Computed values

Task: estimate the PBEsol result for Mg3Pd3SnSb2 (P3m1).
Answer: formation energy -0.61 eV/atom

Q: What does PBEsol give for WBeB (I41md)?
A: The density is 12.30 g/cm³ and the states at Fermi level is 0.33 per eV per atom.

Task: estimate the r²SCAN result for YThSbTe (No. 160).
Answer: net magnetic moment 0.00 μB/atom

Task: estimate the G0W0 from r2SCAN (with r2SCAN's spin-orbit coupling added) result for Sr2BiH (No. 129).
Answer: computed least direct gap by G0W0 with spin-orbit coupling 1.65 eV and computed excess of the least direct gap over the band gap by G0W0 with spin-orbit coupling 0.40 eV

Task: estimate the r²SCAN result for TiFeSn (No. 216).
Answer: formation energy -0.11 eV/atom

Q: What does scattering in proportion to the density of states in r2SCAN with spin-orbit coupling give for TiSe3 (No. 11) (temperature: 600)?
A: The Seebeck coefficient without doping at 600 K, with scattering in proportion to the density of states is 26 μV/K.

Task: estimate the Boltzmann equation in r2SCAN result for CsCuTeO3 (No. 11) (temperature: 300).
Answer: mean lattice thermal conductivity at 300 K by the Boltzmann equation in r2SCAN 0.60 W/(m K)

Q: What does r2SCAN+rVV10, averaged at 300 K give for Zn2AsPSe6 (R3)?
A: The mean hole mass is 0.75 mₑ.

Task: estimate the r²SCAN result for ScNiP (No. 216).
Answer: net magnetic moment 0.00 μB/atom

Task: estimate the r2SCAN+rVV10 result for NdYSbTe3 (No. 25).
Answer: spin polarisation of the current, negative for the minority spin 0.0 %, root-mean-square Fermi velocity 14.18 10⁵ m/s, lowest plasma frequency of any direction 0.56 eV, resistivity times mean free path 29.8 10⁻¹⁶ Ω m², resistivity times mean free path, along the best axis 19.6 10⁻¹⁶ Ω m² and highest plasma frequency of any direction 6.00 eV

Q: What does r2SCAN+rVV10 give for Na3SCl (No. 161)?
A: The lowest optical vibration at Γ is 95 cm⁻¹, the highest vibration at Γ, with the longitudinal shift is 318 cm⁻¹ and the mean frequency of the polar vibrations is 145 cm⁻¹.

Task: estimate the HSE06 result for NaSbP2S6 (No. 7).
Answer: computed band gap 2.25 eV